Simulation summary

At the optB88-vdW level, TaTi2Co9 in P-3m1 (remark: doubtful: it includes the strain energy of another functional's geometry) shows a mixing energy relative to TiCo3 and TaCo3 in the Pm-3m structure of -5.420 meV atom⁻¹.